DFT results

Rh(001)/P4mm-KNbO3(001)/Rh(001) junction in short circuit, 16 cation planes thick, ending in NbO2 below and KO above, fcc Rh strained to fit the film, abrupt single-domain model, polarized toward the top interface, at the interface that the polarization points toward by r²SCAN+rVV10 (remark: not checked against measurements) -> film–electrode spacing, measured from the outermost cations to the first electrode plane 2.56 Å, Δz_buckling (first electrode layer) 0.30 Å, σ_Bader (electrode half next to the interface) 0.57 e/nm², mean O Bader charge (outermost O sites of the film) -1.12 e, largest outward offset of the film's O from its terminal cation layer 0.20 Å
short-circuited IrO2(100)/Hf0.5Zr0.5O2(001)/IrO2(100) capacitor with a polar Pca2_1 film and O-terminated electrodes, 8 cation planes thick, ordered alloy, rutile IrO2 strained to fit the film, abrupt single-domain model, polarization counted from cubic fluorite, with 1 O removed for each outermost cation at its top interface, polarized away from the top interface, at the interface that the polarization points toward by r²SCAN+rVV10 (remark: not checked against measurements; an electrode reconstructed; the film reconstructed here) -> film–electrode spacing, measured from the outermost cations to the first electrode plane 1.49 Å, Δz_buckling (first electrode layer) 0.51 Å, σ_Bader (electrode half next to the interface) -2.45 e/nm², mean O Bader charge (outermost O sites of the film) -1.15 e, largest outward offset of the film's O from its terminal cation layer 1.22 Å